First-principles data

We ran PET-OMAD-S (machine-learned potential) on a neutral magnesium vacancy defect in Mg2LaZn4 in I4/mmm, tetragonal (28-atom cell, chemical potentials of the pure elements) and found that its defect formation enthalpy ΔH_f is 0.9 eV.
When a neutral selenium vacancy defect in Cu3NbSe3Te in R3m, rhombohedral (32-atom cell, chemical potentials of the pure elements) is calculated with HSE06 (remark: doubtful: it includes the strain energy of another functional's geometry), the defect formation enthalpy ΔH_f is 3.8 eV.